First-principles data

Calculations on AgCuIn2SeS3 (P1) with DFT (PBEsol) yield a Voigt–Reuss–Hill shear modulus of 20.07 GPa, an E_VRH of 54.68 GPa, an ω_max(Γ) of the simulation cell of 307.1 cm⁻¹, an E_mix (ref. AgCuIn₂Se₄ and AgCuIn₂S₄, both I4̄) of 1.758 meV/atom, a Poisson's ratio νH in the Hill approximation of 0.362 and a longitudinal wave velocity of the polycrystalline aggregate of 4.230 km/s.

Calculations on CsRbLi₄BiSb (Pmm2, no. 25) (at 2 gigapascals) with r2SCAN meta-GGA yield a lowest optical-branch frequency at the BZ center (negative for an imaginary mode) of 42.80 cm⁻¹.

With MS2, we obtain for ordered Sc₀.₅In₀.₂₅Al₀.₂₅N (Pm, no. 6) (remark: doubtful: it includes the strain energy of another functional's geometry) a ΔHf of -1.19 eV/atom.

Calculations on the magnesium lanthanum indium nitride MgLa₂InN (P4/mmm, no. 123) with r2SCAN-L yield a mean density of states in a window of roughly ±0.2 eV centred on EF of 0.312 states/eV per atom.

Calculations on Zr3Au (P4/mmm) with r2SCAN meta-GGA yield a single-crystal elastic constant C13 of 100.0 GPa, a single-crystal elastic constant C33 of 140.6 GPa, a single-crystal elastic constant C44 of 69.62 GPa, a Poisson's ratio νH in the Hill approximation of 0.324, a longitudinal wave velocity of the polycrystalline aggregate of 4.388 km/s and a shear sound speed (polycrystalline) of 2.239 km/s.

With optB88-vdW, we obtain for NbVS5 (P21/m) (remark: doubtful: it includes the strain energy of another functional's geometry) a ΔHf of -0.79 eV/atom.

Calculations on KVOBr₃Cl (P1, no. 1) (+0.75% (001) biaxial strain) with r2SCAN meta-GGA (remark: doubtful: two programs disagree under PBEsol) yield a lattice parameter a of 4.297 Å.

Calculations on Y3Tl3ZrTe8 (R-3m) with rMS-RPBEl yield a calculated band gap of 0.42 eV.